Calculated properties

Ba8Sb3AsBr4 (space group R-3m)
functional: r²SCAN+rVV10
Ba 5p electron count per atom (filled states): 6.0
barium 5p band centre (filled states only, valence band top at zero): -13.27 eV
Sb 5s electron count per atom (filled states): 1.8
antimony 5s band centre (filled states only, valence band top at zero): -7.31 eV
Sb 5p electron count per atom (filled states): 5.0
antimony 5p band centre (filled states only, valence band top at zero): -0.49 eV

Ce2CoGa9Ge2 (space group P4/nmm)
functional: r2SCAN meta-GGA
Ge 4p electron count per atom (filled states): 2.5
occupied Ge 4p band center relative to the Fermi level: -3.05 eV

SrRuRhSb2 (space group I-4m2)
functional: r2SCAN meta-GGA
Ru 4d electron count per atom (filled states): 7.7
occupied Ru 4d band center relative to the Fermi level: -2.43 eV
Rh 4d electron count per atom (filled states): 8.5
occupied Rh 4d band center relative to the Fermi level: -2.94 eV
Sb 5s electron count per atom (filled states): 1.6
occupied Sb 5s band center relative to the Fermi level: -10.39 eV

LaFeSi2 (space group P-1)
functional: r2SCAN meta-GGA
La 5d electron count per atom (filled states): 2.4
occupied La 5d band center relative to the Fermi level: -2.72 eV
La 4f electron count per atom (filled states): 0.2
occupied La 4f band center relative to the Fermi level: -1.85 eV
Fe 3d electron count per atom (filled states): 6.9
occupied Fe 3d band center relative to the Fermi level: -2.19 eV

K3Ce2AcS6 (space group C2/m)
functional: r²SCAN+rVV10
Ac 5f electron count per atom (filled states): 0.4
actinium 5f band centre (filled states only, valence band top at zero): -2.72 eV
S 3p electron count per atom (filled states): 4.8
sulfur 3p band centre (filled states only, valence band top at zero): -2.93 eV

La4Pd12Si (space group Im-3m)
functional: r2SCAN meta-GGA
Si 3p electron count per atom (filled states): 2.9
occupied Si 3p band center relative to the Fermi level: -3.91 eV

Sm3FeGaS7 (space group P63)
functional: r2SCAN meta-GGA
S 3p electron count per atom (filled states): 4.7
sulfur 3p band centre (filled states only, valence band top at zero): -3.20 eV

C5H4NO3PSn (space group P21/c)
functional: r²SCAN+rVV10
Sn 5p electron count per atom (filled states): 1.2
tin 5p band centre (filled states only, valence band top at zero): -2.89 eV
C 2p electron count per atom (filled states): 2.9
carbon 2p band centre (filled states only, valence band top at zero): -5.38 eV
P 3p electron count per atom (filled states): 1.3
phosphorus 3p band centre (filled states only, valence band top at zero): -5.94 eV

La2MnIr3Si4 (space group P-4m2)
functional: r2SCAN meta-GGA
Ir 5d electron count per atom (filled states): 8.1
occupied Ir 5d band center relative to the Fermi level: -3.13 eV
Si 3p electron count per atom (filled states): 2.8
occupied Si 3p band center relative to the Fermi level: -3.65 eV

LaAgSbF (space group P4/nmm)
functional: r2SCAN meta-GGA
Sb 5s electron count per atom (filled states): 1.5
antimony 5s band centre (filled states only, valence band top at zero): -9.75 eV
Sb 5p electron count per atom (filled states): 3.9
antimony 5p band centre (filled states only, valence band top at zero): -2.65 eV
F 2p electron count per atom (filled states): 5.5
fluorine 2p band centre (filled states only, valence band top at zero): -7.48 eV

PdBiSb (space group P21/m)
functional: r²SCAN+rVV10
Pd 4d electron count per atom (filled states): 9.3
occupied Pd 4d band center relative to the Fermi level: -3.70 eV
Bi 6s electron count per atom (filled states): 1.9
occupied Bi 6s band center relative to the Fermi level: -10.99 eV
Bi 6p electron count per atom (filled states): 3.1
occupied Bi 6p band center relative to the Fermi level: -3.05 eV

In2Ga7 (space group P-31m)
functional: r2SCAN meta-GGA
In 5s electron count per atom (filled states): 1.1
occupied In 5s band center relative to the Fermi level: -5.00 eV
In 5p electron count per atom (filled states): 1.7
occupied In 5p band center relative to the Fermi level: -4.02 eV
Ga 4s electron count per atom (filled states): 1.2
occupied Ga 4s band center relative to the Fermi level: -5.68 eV

KBC4O8 (space group Cmcm)
functional: r2SCAN meta-GGA
K 3p electron count per atom (filled states): 6.0
potassium 3p band centre (filled states only, valence band top at zero): -10.56 eV
B 2p electron count per atom (filled states): 1.1
boron 2p band centre (filled states only, valence band top at zero): -7.33 eV
C 2p electron count per atom (filled states): 1.9
carbon 2p band centre (filled states only, valence band top at zero): -6.47 eV

Ti2FeNiPd2Al2 (space group P-4m2)
functional: r2SCAN meta-GGA
Pd 4d electron count per atom (filled states): 9.2
occupied Pd 4d band center relative to the Fermi level: -4.39 eV
Al 3p electron count per atom (filled states): 2.6
occupied Al 3p band center relative to the Fermi level: -3.40 eV

C6H10S2 (space group P21/c)
functional: r²SCAN+rVV10
C 2p electron count per atom (filled states): 3.2
carbon 2p band centre (filled states only, valence band top at zero): -4.84 eV
H 1s electron count per atom (filled states): 0.7
hydrogen 1s band centre (filled states only, valence band top at zero): -5.61 eV
S 3p electron count per atom (filled states): 4.2
sulfur 3p band centre (filled states only, valence band top at zero): -2.65 eV

Hf3SbS8 (space group R-3m)
functional: r²SCAN+rVV10
Hf 5d electron count per atom (filled states): 2.6
Sb 5s electron count per atom (filled states): 1.7
occupied Sb 5s band center relative to the Fermi level: -9.34 eV
Sb 5p electron count per atom (filled states): 2.3
S 3p electron count per atom (filled states): 4.6
occupied S 3p band center relative to the Fermi level: -2.96 eV